DFT results

Crystal; Case; Theory; Bader charge on a single Hf atom at 4.2 Å from the defect centre [e]; Bader charge on a single Hf atom at 4.4 Å from the defect centre [e]; Bader charge on a single Hf atom at 4.5 Å from the defect centre [e]; Bader charge on a single O atom at 5.4 Å from the defect centre [e]; Bader charge on a single O atom at 5.7 Å from the defect centre [e]
m-HfO2; complex of Sc incorporated on the Hf sublattice and Sc incorporated on the Hf sublattice, charge 0; r²SCAN; 2.65; 2.65; 2.65; -1.34; -1.30